Relaxed structures from a DFT study of SiHCl3 adsorbed on Si-terminated TaSi2(10-12) precovered with 7.9 CH3 per nm²

They can include metastable forms and reference structures, such as a clean host or a free molecule. Learned potentials proposed many of the starting structures, and made any amorphous part.

A slab (C12Cl3H37Si61Ta27), relaxed in rev-vdW-DF2 with the first 45 atoms held:
140
Lattice="14.3049 0 0 -4.6427 10.6756 0 0 0 27.5" pbc="T T F"
Si 10.787 1.638 6
Si 6.519 2.264 6.038
Si -0.298 5.197 6
Si 9.74 5.822 6.038
Si 2.923 8.755 6
Si -1.344 9.381 6.038
Si 13.721 0.529 6.488
Si 2.636 4.087 6.488
Si 5.857 7.646 6.488
Ta 8.317 0.564 6.88
Si 4.068 1.101 6.86
Ta 11.538 4.123 6.88
Si 7.289 4.66 6.86
Ta 0.454 7.681 6.88
Si 10.509 8.218 6.86
Ta 0.257 3.004 7.31
Ta 3.478 6.563 7.31
Ta 6.698 10.121 7.31
Ta 1.67 0.107 7.74
Ta 4.891 3.665 7.74
Ta 8.112 7.224 7.74
Si 9.069 3.049 7.759
Si -2.015 6.607 7.759
Si 1.205 10.166 7.759
Si 12.182 1.921 8.132
Si 1.098 5.48 8.132
Si 4.319 9.038 8.132
Si 6.761 2.045 8.581
Si 2.493 2.671 8.62
Si 9.981 5.604 8.581
Si 5.714 6.229 8.62
Si -1.103 9.162 8.581
Si 8.935 9.788 8.62
Si 9.695 0.936 9.069
Si -1.389 4.494 9.069
Si 1.831 8.053 9.069
Si 0.042 1.508 9.442
Si 3.263 5.067 9.442
Si 6.483 8.625 9.442
Ta 4.291 0.971 9.461
Ta 7.512 4.53 9.461
Ta 10.733 8.088 9.461
Ta 10.536 3.411 9.891
Ta -0.548 6.97 9.891
Ta 2.672 10.528 9.891
Ta 4.064 7.618 10.249
Si 5.068 3.479 10.306
Ta 0.876 4.092 10.277
Si 8.274 7.017 10.315
Si -2.835 10.554 10.297
Ta 11.968 0.532 10.395
Si 8.145 2.326 10.671
Si 11.406 5.869 10.713
Si 0.314 9.41 10.688
Si 12.812 3.125 11.095
Si 1.682 6.644 11.135
Si 2.714 2.486 11.239
Si 5.918 6.03 11.245
Si 4.94 10.208 11.171
Si 9.086 9.605 11.415
Si 5.673 1.4 11.729
Si 8.857 4.938 11.794
Ta 3.49 4.977 11.942
Si -2.232 8.465 11.914
Ta 0.347 1.473 11.956
Ta 6.662 8.458 11.98
Si 10.275 1.873 12.056
Si -0.712 5.513 12.216
Si 2.515 9.001 12.209
Ta 3.32 0.25 12.29
Ta 6.533 3.805 12.396
Ta 9.74 7.311 12.396
Ta 7.927 0.836 12.774
Si 1.158 4.021 12.842
Ta 11.211 4.324 12.789
Si 4.266 7.343 12.822
Ta 0.117 8.004 12.908
Si 12.341 1.22 13.153
Si 4.135 2.788 13.237
Si -3.635 10.012 13.309
Si 7.399 6.412 13.404
Si 8.853 3.126 13.545
Si 0.936 10.387 13.504
Si 2.005 6.338 13.726
Si 4.773 9.527 13.736
Si -2.268 6.683 13.75
Si -0.868 3.284 13.894
H 6.051 4.214 14.418
C 6.433 5.264 14.646
H 9.578 7.695 14.561
C 8.701 7.031 14.773
H 7.414 9.987 14.775
C 12.005 0.409 14.853
H 7.562 0.875 14.856
H 10.823 4.401 14.865
H 5.499 5.778 14.928
C 6.48 0.518 14.986
C 9.909 3.729 15.027
C 3.584 2.409 15.053
H 11.008 0.677 15.233
H 2.554 2.773 15.181
C 0.278 8.169 15.232
C -3.637 9.959 15.225
H 3.603 1.34 15.314
H 8.024 7.7 15.33
H 5.95 1.398 15.369
H 9.073 6.252 15.445
H 7.062 5.111 15.533
C 2.438 5.917 15.545
H 0.934 0.323 15.576
H 12.768 0.739 15.572
H 10.313 2.851 15.551
H 3.256 5.183 15.561
H 1.259 8.51 15.597
H -0.467 8.893 15.606
C 4.746 9.028 15.607
H -2.669 9.559 15.564
H 9.309 4.323 15.732
C -2.348 6.668 15.671
H 0.088 7.22 15.747
H 9.864 9.377 15.697
H 4.232 2.949 15.766
C -0.533 3.186 15.777
H 5.294 8.086 15.77
H 1.935 10.439 15.78
H 3.709 8.883 15.949
H 0.218 2.423 16.03
H -1.597 5.949 16.03
H 10.975 6.32 16.016
H -0.149 4.159 16.121
H 1.576 5.492 16.08
H 2.761 6.816 16.09
H -2.139 7.631 16.148
H 5.205 9.803 16.238
H 12.85 2.973 16.339
H 8.89 1.278 16.544
Cl 7.112 3.19 17.793
Si 8.503 1.687 17.907
Cl 7.702 0.098 18.907
Cl 10.162 2.376 18.886

A slab (C12Cl3H37Si61Ta27), relaxed in rev-vdW-DF2 with the first 45 atoms held:
140
Lattice="14.3049 0 0 -4.6427 10.6756 0 0 0 27.5" pbc="T T F"
Si 10.787 1.638 6
Si 6.519 2.264 6.038
Si -0.298 5.197 6
Si 9.74 5.822 6.038
Si 2.923 8.755 6
Si -1.344 9.381 6.038
Si 13.721 0.529 6.488
Si 2.636 4.087 6.488
Si 5.857 7.646 6.488
Ta 8.317 0.564 6.88
Si 4.068 1.101 6.86
Ta 11.538 4.123 6.88
Si 7.289 4.66 6.86
Ta 0.454 7.681 6.88
Si 10.509 8.218 6.86
Ta 0.257 3.004 7.31
Ta 3.478 6.563 7.31
Ta 6.698 10.121 7.31
Ta 1.67 0.107 7.74
Ta 4.891 3.665 7.74
Ta 8.112 7.224 7.74
Si 9.069 3.049 7.759
Si -2.015 6.607 7.759
Si 1.205 10.166 7.759
Si 12.182 1.921 8.132
Si 1.098 5.48 8.132
Si 4.319 9.038 8.132
Si 6.761 2.045 8.581
Si 2.493 2.671 8.62
Si 9.981 5.604 8.581
Si 5.714 6.229 8.62
Si -1.103 9.162 8.581
Si 8.935 9.788 8.62
Si 9.695 0.936 9.069
Si -1.389 4.494 9.069
Si 1.831 8.053 9.069
Si 0.042 1.508 9.442
Si 3.263 5.067 9.442
Si 6.483 8.625 9.442
Ta 4.291 0.971 9.461
Ta 7.512 4.53 9.461
Ta 10.733 8.088 9.461
Ta 10.536 3.411 9.891
Ta -0.548 6.97 9.891
Ta 2.672 10.528 9.891
Si 5.062 3.463 10.306
Ta 0.874 4.09 10.272
Si 8.275 7.016 10.315
Ta 4.064 7.618 10.252
Si -2.825 10.557 10.322
Ta 11.969 0.536 10.394
Si 8.144 2.332 10.669
Si 11.406 5.871 10.715
Si 0.3 9.416 10.697
Si 12.806 3.132 11.1
Si 1.684 6.645 11.135
Si 2.707 2.467 11.211
Si 4.947 10.209 11.165
Si 5.916 6.027 11.251
Si 9.091 9.603 11.401
Si 5.671 1.394 11.726
Si 8.854 4.935 11.799
Ta 0.316 1.47 11.944
Si -2.222 8.481 11.923
Ta 3.477 4.965 11.951
Ta 6.667 8.457 11.977
Si 10.271 1.876 12.053
Si -0.712 5.509 12.217
Si 2.527 8.991 12.2
Ta 3.329 0.268 12.361
Ta 6.53 3.798 12.404
Ta 9.747 7.313 12.397
Ta 7.932 0.835 12.757
Si 1.149 3.998 12.833
Ta 11.207 4.324 12.795
Si 4.268 7.326 12.83
Ta 0.124 8 12.912
Si 12.321 1.235 13.158
Si 4.145 2.776 13.182
Si -3.663 10.018 13.315
Si 7.423 6.43 13.402
Si 8.847 3.12 13.548
Si 0.988 10.367 13.504
Si 1.979 6.306 13.726
Si 4.761 9.52 13.721
Si -2.259 6.68 13.753
Si -0.872 3.279 13.896
H 6.04 4.252 14.412
H 3.01 0.742 14.485
C 6.459 5.287 14.64
H 9.607 7.694 14.575
C 3.354 1.811 14.658
C 8.723 7.037 14.777
H 7.367 10 14.773
C 11.953 0.422 14.85
H 7.614 0.862 14.857
H 10.829 4.333 14.895
H 5.545 5.828 14.938
C 6.533 0.499 14.99
H 2.434 2.332 14.966
C 9.884 3.706 15.049
H 10.948 0.685 15.211
C 0.285 8.172 15.238
C -3.761 9.94 15.229
H 8.049 7.705 15.338
H 6.014 1.385 15.371
H 9.086 6.247 15.442
H 4.039 1.72 15.512
H 3.123 5.01 15.522
H 7.101 5.115 15.515
C 2.405 5.844 15.54
H 0.964 0.293 15.611
H 12.7 0.753 15.586
H 10.236 2.816 15.591
H 1.271 8.497 15.605
H -0.452 8.906 15.611
C 4.712 9.087 15.607
H -2.917 9.361 15.629
H 9.612 9.511 15.62
H 9.289 4.326 15.733
C -2.33 6.642 15.674
C -0.527 3.17 15.778
H 0.08 7.225 15.752
H 2.001 10.43 15.791
H 5.464 8.321 15.856
H 3.72 8.69 15.872
H 0.195 2.378 16.025
H -1.592 5.9 16.015
H 10.988 6.31 16.021
H -0.105 4.127 16.123
H 1.513 5.532 16.103
H 2.859 6.691 16.076
H -2.092 7.591 16.167
H 4.898 9.976 16.229
H 12.852 2.988 16.345
H 4.796 3.701 16.47
Cl 7.269 3.093 17.835
Si 5.371 3.873 17.816
Cl 5.45 5.858 18.29
Cl 4.213 2.876 19.171

A slab (C12Cl3H37Si61Ta27), relaxed in rev-vdW-DF2 with the first 45 atoms held:
140
Lattice="14.3049 0 0 -4.6427 10.6756 0 0 0 27.5" pbc="T T F"
Si 10.787 1.638 6
Si 6.519 2.264 6.038
Si -0.298 5.197 6
Si 9.74 5.822 6.038
Si 2.923 8.755 6
Si -1.344 9.381 6.038
Si 13.721 0.529 6.488
Si 2.636 4.087 6.488
Si 5.857 7.646 6.488
Ta 8.317 0.564 6.88
Si 4.068 1.101 6.86
Ta 11.538 4.123 6.88
Si 7.289 4.66 6.86
Ta 0.454 7.681 6.88
Si 10.509 8.218 6.86
Ta 0.257 3.004 7.31
Ta 3.478 6.563 7.31
Ta 6.698 10.121 7.31
Ta 1.67 0.107 7.74
Ta 4.891 3.665 7.74
Ta 8.112 7.224 7.74
Si 9.069 3.049 7.759
Si -2.015 6.607 7.759
Si 1.205 10.166 7.759
Si 12.182 1.921 8.132
Si 1.098 5.48 8.132
Si 4.319 9.038 8.132
Si 6.761 2.045 8.581
Si 2.493 2.671 8.62
Si 9.981 5.604 8.581
Si 5.714 6.229 8.62
Si -1.103 9.162 8.581
Si 8.935 9.788 8.62
Si 9.695 0.936 9.069
Si -1.389 4.494 9.069
Si 1.831 8.053 9.069
Si 0.042 1.508 9.442
Si 3.263 5.067 9.442
Si 6.483 8.625 9.442
Ta 4.291 0.971 9.461
Ta 7.512 4.53 9.461
Ta 10.733 8.088 9.461
Ta 10.536 3.411 9.891
Ta -0.548 6.97 9.891
Ta 2.672 10.528 9.891
Si 5.068 3.479 10.305
Ta 0.876 4.092 10.277
Si 8.274 7.017 10.315
Ta 4.065 7.618 10.252
Si -2.834 10.553 10.297
Ta 11.968 0.531 10.394
Si 8.146 2.328 10.667
Si 11.406 5.869 10.712
Si 0.313 9.411 10.689
Si 12.813 3.124 11.096
Si 1.682 6.645 11.136
Si 2.712 2.486 11.239
Si 5.917 6.03 11.247
Si 4.941 10.209 11.169
Si 9.087 9.603 11.413
Si 5.671 1.401 11.728
Si 8.857 4.938 11.792
Ta 3.49 4.977 11.943
Si -2.231 8.464 11.914
Ta 0.347 1.471 11.956
Ta 6.663 8.458 11.982
Si 10.276 1.869 12.055
Si -0.713 5.513 12.216
Si 2.515 9.002 12.211
Ta 3.321 0.249 12.292
Ta 6.531 3.805 12.393
Ta 9.741 7.31 12.397
Ta 7.923 0.84 12.765
Si 1.154 4.017 12.842
Ta 11.21 4.321 12.788
Si 4.267 7.341 12.831
Ta 0.116 8.006 12.91
Si 12.34 1.197 13.146
Si 4.134 2.787 13.237
Si -3.634 10.009 13.308
Si 7.403 6.411 13.406
Si 8.85 3.127 13.533
Si 0.941 10.391 13.508
Si 1.999 6.334 13.726
Si 4.757 9.537 13.725
Si -2.268 6.678 13.75
Si -0.875 3.267 13.888
H 6.036 4.225 14.416
H 9.581 7.697 14.562
C 6.44 5.264 14.654
H 7.422 9.945 14.747
C 12.01 0.366 14.838
C 8.702 7.035 14.776
H 7.574 0.902 14.86
H 10.85 4.334 14.873
H 5.518 5.792 14.95
C 6.498 0.525 14.985
C 9.895 3.717 15.022
C 3.588 2.419 15.057
H 11.017 0.628 15.231
H 2.552 2.768 15.181
C 0.268 8.168 15.235
C -3.626 9.956 15.225
H 3.623 1.353 15.328
H 8.027 7.707 15.332
H 5.957 1.396 15.37
H 7.075 5.093 15.535
C 2.419 5.901 15.546
H 9.074 6.258 15.452
H 0.941 0.319 15.578
H 12.779 0.689 15.555
H 10.238 2.827 15.57
H 3.26 5.194 15.565
H 1.244 8.52 15.602
H -0.486 8.885 15.605
C 4.706 9.11 15.611
H -2.653 9.561 15.557
H 9.306 4.351 15.696
C -2.352 6.655 15.671
H 0.085 7.217 15.749
H 9.881 9.367 15.701
H 4.225 2.977 15.764
C -0.546 3.16 15.773
H 1.968 10.449 15.78
H 5.465 8.353 15.868
H 3.717 8.703 15.871
H 0.22 2.411 16.024
H -1.595 5.942 16.031
H 10.973 6.293 16.006
H -0.186 4.139 16.127
H 1.562 5.436 16.056
H 2.699 6.799 16.116
H -2.156 7.619 16.154
H 4.878 10.004 16.229
H 12.838 2.922 16.327
Cl 7.449 2.812 17.698
Cl 10.499 1.584 18.267
Cl 9.919 4.853 18.642
Si 9.126 2.981 18.86
H 8.771 2.753 20.273

A slab (C12Cl3H37Si61Ta27), relaxed in rev-vdW-DF2 with the first 45 atoms held:
140
Lattice="14.3049 0 0 -4.6427 10.6756 0 0 0 27.5" pbc="T T F"
Si 10.787 1.638 6
Si 6.519 2.264 6.038
Si -0.298 5.197 6
Si 9.74 5.822 6.038
Si 2.923 8.755 6
Si -1.344 9.381 6.038
Si 13.721 0.529 6.488
Si 2.636 4.087 6.488
Si 5.857 7.646 6.488
Ta 8.317 0.564 6.88
Si 4.068 1.101 6.86
Ta 11.538 4.123 6.88
Si 7.289 4.66 6.86
Ta 0.454 7.681 6.88
Si 10.509 8.218 6.86
Ta 0.257 3.004 7.31
Ta 3.478 6.563 7.31
Ta 6.698 10.121 7.31
Ta 1.67 0.107 7.74
Ta 4.891 3.665 7.74
Ta 8.112 7.224 7.74
Si 9.069 3.049 7.759
Si -2.015 6.607 7.759
Si 1.205 10.166 7.759
Si 12.182 1.921 8.132
Si 1.098 5.48 8.132
Si 4.319 9.038 8.132
Si 6.761 2.045 8.581
Si 2.493 2.671 8.62
Si 9.981 5.604 8.581
Si 5.714 6.229 8.62
Si -1.103 9.162 8.581
Si 8.935 9.788 8.62
Si 9.695 0.936 9.069
Si -1.389 4.494 9.069
Si 1.831 8.053 9.069
Si 0.042 1.508 9.442
Si 3.263 5.067 9.442
Si 6.483 8.625 9.442
Ta 4.291 0.971 9.461
Ta 7.512 4.53 9.461
Ta 10.733 8.088 9.461
Ta 10.536 3.411 9.891
Ta -0.548 6.97 9.891
Ta 2.672 10.528 9.891
Ta 11.954 0.512 10.285
Si 5.043 3.447 10.289
Si 8.273 7.029 10.31
Ta 4.09 7.619 10.322
Si -2.811 10.555 10.334
Ta 0.884 4.109 10.434
Si 8.178 2.321 10.661
Si 11.363 5.88 10.651
Si 0.297 9.429 10.695
Si 2.754 2.417 11.079
Si 4.917 10.232 11.133
Si 1.728 6.704 11.178
Si 12.787 3.057 11.295
Si 5.923 6.039 11.279
Si 9.149 9.574 11.269
Si 5.654 1.361 11.719
Si 8.841 4.947 11.793
Si -2.215 8.513 11.836
Ta 6.724 8.576 11.94
Ta 0.272 1.324 12.005
Ta 3.545 4.92 11.958
Si 10.335 1.955 12.138
Si -0.884 5.526 12.052
Si 2.491 9.009 12.135
Ta 6.527 3.775 12.299
Ta 3.326 0.247 12.423
Ta 9.773 7.322 12.369
Ta 11.098 4.477 12.748
Ta 7.925 0.857 12.757
Si 11.973 0.383 12.937
Si 4.45 7.762 12.911
Ta 0.105 7.984 12.874
Si 1.192 5.378 13.149
Si 1.734 3.119 13.232
Si 7.406 6.395 13.258
Si 4.184 2.725 13.401
Si -3.63 9.953 13.44
Si 1.009 10.33 13.509
Si 8.795 3.143 13.61
Si -2.274 6.734 13.691
Si 5.224 9.997 13.779
H 4.054 5.387 14.026
H -1.283 4.125 14.167
Si 13.449 1.653 14.324
C 3.992 6.494 14.262
H 11.472 3.108 14.432
H 9.368 7.716 14.374
H 3.29 0.34 14.639
C 9.609 8.811 14.595
C 12.537 3.295 14.72
H 2.999 6.691 14.683
H 8.608 9.246 14.732
C -2.262 10.385 14.815
H 7.614 0.88 14.863
C 6.649 0.278 15.018
H 4.744 6.58 15.061
C 0.555 7.831 15.123
C 7.189 6.118 15.155
C 4.529 2.911 15.299
H 1.621 8.034 15.326
H -1.897 9.493 15.336
H 6.537 5.277 15.431
H 1.785 0.341 15.49
H 5.601 3.047 15.517
C 9.174 3.47 15.475
H 6.047 0.94 15.649
H 8.177 5.94 15.601
C -2.337 6.691 15.619
H 0.337 6.851 15.573
H 6.782 7.038 15.601
H 10.128 8.718 15.56
H 2.33 10.079 15.6
H 3.997 3.806 15.658
H 9.734 4.39 15.7
H -0.007 8.583 15.708
C 5.476 9.705 15.665
H 9.767 2.613 15.834
H 12.526 3.582 15.783
H 4.16 2.051 15.879
H 10.958 6.403 15.949
H 6.453 9.25 15.886
H 8.231 3.494 16.042
H -1.629 5.924 15.963
C 13.678 1.033 16.114
H -2.056 7.632 16.109
H 4.687 9.051 16.074
H 14.058 0.017 16.249
H 5.417 10.669 16.197
H 12.708 1.11 16.633
H 0.064 1.728 16.621
Cl 2.94 5.776 17.662
Cl -0.174 4.682 18.156
Cl 2.387 2.559 18.396
Si 1.778 4.482 18.733
H 1.897 4.787 20.171

A slab (C12H36Si60Ta27), relaxed in rev-vdW-DF2 with the first 45 atoms held:
135
Lattice="14.3049 0 0 -4.6427 10.6756 0 0 0 27.5" pbc="T T F"
Si 10.787 1.638 6
Si 6.519 2.264 6.038
Si -0.298 5.197 6
Si 9.74 5.822 6.038
Si 2.923 8.755 6
Si -1.344 9.381 6.038
Si 13.721 0.529 6.488
Si 2.636 4.087 6.488
Si 5.857 7.646 6.488
Ta 8.317 0.564 6.88
Si 4.068 1.101 6.86
Ta 11.538 4.123 6.88
Si 7.289 4.66 6.86
Ta 0.454 7.681 6.88
Si 10.509 8.218 6.86
Ta 0.257 3.004 7.31
Ta 3.478 6.563 7.31
Ta 6.698 10.121 7.31
Ta 1.67 0.107 7.74
Ta 4.891 3.665 7.74
Ta 8.112 7.224 7.74
Si 9.069 3.049 7.759
Si -2.015 6.607 7.759
Si 1.205 10.166 7.759
Si 12.182 1.921 8.132
Si 1.098 5.48 8.132
Si 4.319 9.038 8.132
Si 6.761 2.045 8.581
Si 2.493 2.671 8.62
Si 9.981 5.604 8.581
Si 5.714 6.229 8.62
Si -1.103 9.162 8.581
Si 8.935 9.788 8.62
Si 9.695 0.936 9.069
Si -1.389 4.494 9.069
Si 1.831 8.053 9.069
Si 0.042 1.508 9.442
Si 3.263 5.067 9.442
Si 6.483 8.625 9.442
Ta 4.291 0.971 9.461
Ta 7.512 4.53 9.461
Ta 10.733 8.088 9.461
Ta 10.536 3.411 9.891
Ta -0.548 6.97 9.891
Ta 2.672 10.528 9.891
Si 5.068 3.479 10.304
Ta 0.876 4.092 10.276
Si 8.274 7.017 10.315
Ta 4.065 7.618 10.252
Si -2.834 10.553 10.297
Ta 11.968 0.53 10.394
Si 8.146 2.328 10.667
Si 11.406 5.868 10.713
Si 0.314 9.411 10.689
Si 12.812 3.124 11.097
Si 1.682 6.645 11.136
Si 2.712 2.486 11.238
Si 5.918 6.031 11.246
Si 4.941 10.208 11.168
Si 9.088 9.603 11.412
Si 5.671 1.401 11.728
Si 8.858 4.937 11.794
Ta 3.49 4.977 11.943
Si -2.23 8.464 11.913
Ta 0.347 1.471 11.956
Ta 6.664 8.458 11.982
Si 10.277 1.869 12.057
Si -0.712 5.513 12.217
Si 2.515 9.002 12.211
Ta 3.321 0.25 12.291
Ta 6.532 3.805 12.393
Ta 9.741 7.311 12.396
Ta 7.923 0.84 12.764
Si 1.154 4.018 12.841
Ta 11.21 4.321 12.79
Si 4.267 7.341 12.83
Ta 0.117 8.007 12.91
Si 12.341 1.186 13.143
Si 4.134 2.787 13.234
Si -3.633 10.008 13.307
Si 7.404 6.411 13.405
Si 8.851 3.125 13.537
Si 0.942 10.393 13.509
Si 1.998 6.333 13.725
Si 4.758 9.536 13.723
Si -2.267 6.678 13.75
Si -0.874 3.259 13.883
H 6.031 4.227 14.412
H 9.583 7.696 14.559
C 6.44 5.263 14.652
H 7.419 9.936 14.749
C 12.016 0.358 14.838
C 8.706 7.031 14.773
H 7.578 0.896 14.858
H 10.837 4.319 14.893
H 5.52 5.793 14.95
C 6.501 0.525 14.989
C 3.581 2.41 15.05
C 9.886 3.7 15.044
H 11.028 0.627 15.237
H 2.548 2.767 15.174
C 0.27 8.169 15.234
C -3.623 9.952 15.223
H 3.608 1.341 15.313
H 8.032 7.7 15.333
H 5.965 1.397 15.38
H 9.082 6.252 15.443
H 12.792 0.677 15.548
H 7.075 5.089 15.532
C 2.42 5.901 15.544
H 0.957 0.315 15.578
H 10.23 2.804 15.582
H 3.258 5.19 15.562
H 1.246 8.52 15.601
H -0.483 8.885 15.606
C 4.709 9.105 15.608
H -2.656 9.544 15.554
H 9.295 4.324 15.729
C -2.345 6.651 15.671
H 0.089 7.217 15.748
H 9.877 9.373 15.698
H 4.222 2.957 15.762
C -0.537 3.149 15.766
H 1.97 10.445 15.779
H 5.458 8.336 15.858
H 3.716 8.711 15.873
H 0.228 2.398 16.013
H -1.583 5.941 16.025
H 10.983 6.285 16.011
H -0.172 4.127 16.118
H 1.562 5.442 16.058
H 2.707 6.799 16.112
H -2.151 7.614 16.155
H 4.898 9.993 16.229
H 12.849 2.914 16.324
